Computed values

At the derived from HSE06, and from the study of a defect (r2SCAN, against HSE06's band edges) level, interstitial H in Sr2Sc2O5 (C2/m) shows an energy of formation of singly positively charged hydrogen with the Fermi energy at the hydrogen donor level of 1.42 eV. At the derived from HSE06, and from a hydrogen-like model (on r2SCAN's band mass), and from the study of a defect (r2SCAN, against HSE06's band edges) level, interstitial H in cubic In3Al5O12 (#230) shows an energy of formation of singly positively charged hydrogen with the Fermi energy at the hydrogen donor level of 2.28 eV.